Simulation summary

harmonic transition-state theory on RPBE//rev-vdW-DF2 run on the reaction O3* → O2* + O* on Ir(211) precovered with 9.1 O per nm², 1.09 nm² cell (remark: the layer has a lower arrangement that the search missed; the layer rearranges into a higher form than its reference, and a lower one may exist; the search may have missed a lower arrangement of the layer; any barrier to entering the layer is left out; no saddle, as the path falls straight to the products) finished: log10 of the reactive sticking coefficient at 300 °C, neglecting site blocking by the layer = -6.1
harmonic transition-state theory on r²SCAN+rVV10//rev-vdW-DF2 run on reaction N2H4* → 2 NH2* on Ru(0001) precovered with 1.3 dmpd per nm², 1.59 nm² cell, dmpd: 2,4-dimethylpentadienyl (remark: the same calculation in rev-vdW-DF2 missed its lab check on clean surfaces' barriers; any barrier to entering the layer is left out) finished: log10 of the reactive sticking coefficient at 300 °C, neglecting site blocking by the layer = 0.0